| formula | symmetry | system | method | remark | result |
|---|---|---|---|---|---|
| NaScO2 | I41/amd | at 3 GPa | HSE06 | - | calculated lowest direct bandgap 5.331 eV |
| AlP3N4 | Imm2 | - | PBE+D3(BJ) | - | near-Fermi-level density of states (DOS, window half-width ≈ 0.2 eV) 0.231 states/eV per atom |
| Ba2F12GeSn | C2/m, monoclinic | - | HSE06@PBE | - | calculated bandgap 7.72 eV |
| NaFe3O2F6 | P21/c | - | PBE+U | - | lattice parameter along the a axis 5.665 Å; unit-cell edge length b 4.858 Å; c 10.48 Å; conventional-cell β 97.00 ° |
| Ca3Gd2Mg3 | R-3m, rhombohedral | +2.4% biaxial strain in the (0001) plane | PBEsol | doubtful | near-Fermi-level density of states (DOS, window half-width ≈ 0.2 eV) 1.728 states/eV per atom; spin polarization P close to the Fermi level -32.91 % |
| AsNbPTa | Imm2, orthorhombic | -2.4% biaxial strain in the (010) plane | SevenNet-0 (machine-learned potential) | - | strain energy 10.35 meV atom⁻¹; direction-averaged in-plane stress σip (positive for tension) -4.213 GPa |
| ZnSiN2 | P21/c | -0.5% biaxial strain in the (001) plane | LDA | - | calculated bandgap 3.54 eV |
| Cd4Hg2SSe5 | P3m1, trigonal | +1% uniaxial strain along [0001] | r²SCAN | - | lattice parameter along the a axis 4.313 Å; c 21.38 Å; density ρ 6.160 g/cm³; average nearest-neighbour interatomic distance 2.638 Å; shortest Hg–X distance (X in the first shell) 2.613 Å; longest Hg bond length in the first coordination shell 2.693 Å |